Ca-Hf co-doped h-BN-like AlN (8.33% Ca, 8.33% Hf of cation sites), constrained to be planar, clamped to the wurtzite phase's (0001) plane at +3% biaxial strain, one quasi-random Al40Ca4Hf4N48 cell | HSE06 on r2SCAN+rVV10 geometries (remark: not checked against measurements) | ΔE vs. wurtzite film: 180.8 meV per formula unit